We ran scalar-relativistic Hartree-Fock on a two-atom system of uncharged Zn and In in free space (pair energy minus the sum of the isolated-atom energies, lowest state found) (remark: not checked against measurements) and found that its E_int at R = 0.7 Å is 682.2 eV, its E_int at R = 0.8 Å is 421.6 eV, its E_int at R = 0.9 Å is 268.8 eV, its E_int at R = 1 Å is 172.1 eV, its E_int at R = 1.1 Å is 107.7 eV and its E_int at R = 1.2 Å is 68.24 eV. We ran scalar-relativistic Hartree-Fock on a two-atom system of uncharged Cl and Sc in free space (pair energy minus the sum of the isolated-atom energies, lowest state found) (remark: not checked against measurements) and found that its E_int at R = 0.15 Å is 12222.4 eV, its E_int at R = 0.2 Å is 7024.0 eV, its E_int at R = 0.25 Å is 4510.6 eV, its E_int at R = 0.3 Å is 3036.0 eV, its E_int at R = 0.35 Å is 2077.2 eV and its E_int at R = 0.4 Å is 1472.8 eV.